According to r2SCAN+rVV10, the reaction Si(nPr)(OMe)3 → C6H15O3Si* + H* (by C-H scission; Si(nPr)(OMe)3 = trimethoxy(propyl)silane) on Co (0001), bare (1.47 nm² periodic slab model) (remark: not checked against measurements) has a ΔE_r for forming the adsorbed products from the non-interacting reactants, with the surface annealed of -1.45 eV. At the optB88-vdW//r2SCAN+rVV10 level, the reaction [C6H6N]* + Ru(EtCp)2 → EtCp* + [C6H6N]Ru(EtCp) (Ru(EtCp)2 = bis(ethylcyclopentadienyl)ruthenium) at a full inhibitor layer of aniline (bound by aniline → C6H6N* + ½ H2; 3.9 per nm²) on Cu (100), bare (1.01 nm² periodic slab model) (remark: not checked against measurements; a surface atom is drawn up, over an unknown barrier) shows an overall energy change of reaction from isolated reactants to isolated products of 2.99 eV. According to r2SCAN+rVV10, the reaction MoCp2H2 → MoH(C5H5)2* + H* (MoCp2H2 = bis(cyclopentadienyl)dihydridomolybdenum) on amorphous HfO2 surface with an OH density of 6.7 nm⁻² (1.19 nm² periodic slab model) (remark: not checked against measurements; one patch of a glass that a learned potential made) has a reaction energy from the separated reactants to the adsorbed products of 0.18 eV. According to r2SCAN+rVV10, the reaction Ru(tmm)(CO)3 → Ru(tmm)(CO)2* + CO (Ru(tmm)(CO)3 = tricarbonyl(trimethylenemethane)ruthenium) on NH2-functionalized α-cristobalite SiO2(101) (4.9 groups nm⁻²) (1.63 nm² periodic slab model) (remark: not checked against measurements; the slab has a lower form; the surface is metastable, as it has a lower form) has a reaction energy from the separated reactants to the adsorbed products of 0.32 eV, an overall energy change of reaction from isolated reactants to isolated products of 0.48 eV and a desorption energy E_des of the gas-phase product of 0.16 eV. At the optB88-vdW//r2SCAN+rVV10 level, the reaction [C6H6N]* + SiH3(NSi2H6) → NSi2H6* + [C6H6N]SiH3* at a full inhibitor layer of aniline (bound by aniline → C6H6N* + ½ H2; 4.5 per nm²), less one molecule per cell, on clean TiN(100) surface (1.78 nm² periodic slab model) (remark: not checked against measurements) shows a reaction energy from the separated reactants to the adsorbed products of -0.01 eV. At the r2SCAN+rVV10 level, the reaction ZrCp(NMe2)3 → Zr(C5H5)(NMe2)2* + NMe2* (ZrCp(NMe2)3 = (cyclopentadienyl)tris(dimethylamido)zirconium) at a full inhibitor layer of (dimethylamino)trimethylsilane (bound by SiMe3(NMe2) → SiC5H14N* + ½ H2; 2.0 per nm²) on W (110), bare (1.48 nm² periodic slab model) (remark: not checked against measurements; a product has no bond to the surface, and might desorb; the inhibitors move aside, over an unknown barrier) shows a reaction energy from the separated reactants to the adsorbed products of 0.57 eV. At the optB88-vdW//r2SCAN+rVV10 level, the reaction [C4H9S]* + AlCl3 → Cl* + [C4H9S]AlCl2 at a full inhibitor layer of butanethiol (bound by BuSH → C4H9S* + ½ H2; 5.9 per nm²) on Mo (110), bare (1.54 nm² periodic slab model) (remark: not checked against measurements) shows an overall energy change of reaction from isolated reactants to isolated products of 1.93 eV. According to rev-vdW-DF2//r2SCAN+rVV10, the reaction Ru(tmm)(CO)3 → C7H5O3Ru* + H* (by C-H scission; Ru(tmm)(CO)3 = tricarbonyl(trimethylenemethane)ruthenium) at a full inhibitor layer of diethyl disulfide (bound by Et2S2 → 2 C2H5S*; 2.5 per nm²) on Ru (0001), bare (1.57 nm² periodic slab model) (remark: not checked against measurements; the inhibitors move aside, over an unknown barrier) has a reaction energy from the separated reactants to the adsorbed products of 0.25 eV. At the optB88-vdW//r2SCAN+rVV10 level, the reaction Hf(MeCp)2Me(OMe) → HfC13H17O(Cl)* + CH3* (in which the surface's Si-Cl bond parts, with what it took from the surface in brackets; Hf(MeCp)2Me(OMe) = methoxo(methyl)bis(methylcyclopentadienyl)hafnium) on 2×1-reconstructed Si(100) with both atoms of each dimer terminated by one Cl apiece (1.18 nm² periodic slab model) (remark: not checked against measurements; a product has no bond to the surface, and might desorb) shows a reaction energy from the separated reactants to the adsorbed products of -1.97 eV. At the rev-vdW-DF2//r2SCAN+rVV10 level, the reaction N-H* + Ru(EtCp)2 → N-Ru(EtCp)* + EtCpH (Ru(EtCp)2 = bis(ethylcyclopentadienyl)ruthenium) on β-Si3N4(0001) with 6.0 Si-H and 6.0 NH per nm² (1.50 nm² cell) (remark: not checked against measurements; other bonds change too) shows an overall energy change of reaction from isolated reactants to isolated products of 1.42 eV. At the optB88-vdW//r2SCAN+rVV10 level, the reaction Ru(tmm)(CO)3 → Ru(tmm)(CO)2* + CO* (Ru(tmm)(CO)3 = tricarbonyl(trimethylenemethane)ruthenium) at a full inhibitor layer of pyridine (bound by pyridine → C5H4N* + ½ H2; 4.2 per nm²) on Pt (111), bare (1.67 nm² periodic slab model) (remark: not checked against measurements) shows a reaction energy from the separated reactants to the adsorbed products of -0.46 eV. At the optB88-vdW//r2SCAN+rVV10 level, the reaction O-H* + HfCl4 → O-HfCl3* + HCl at a full inhibitor layer of (dimethylamino)trimethylsilane (bound by SiMe3(NMe2) + H* → SiC3H9* + C2H7N; 2.8 per nm²) on w-CoO(0001) with a bridging OH density of 5.7 × 10¹⁴ cm⁻² (Co native oxide model) (1.40 nm² periodic slab model) (remark: not checked against measurements; other bonds change too; the inhibitors move aside, over an unknown barrier; this method nearly closes the oxide's gap) shows an overall energy change of reaction from isolated reactants to isolated products of -0.05 eV.